{"compound": "Sr2InSn", "space_group": "P4/mmm, tetragonal", "method": "DFT-r2SCAN", "calculated band gap [eV]": 0.00}
{"compound": "TaOIBrCl", "space_group": "C2/m, monoclinic", "method": "DFT-HSE06", "calculated band gap [eV]": 2.34}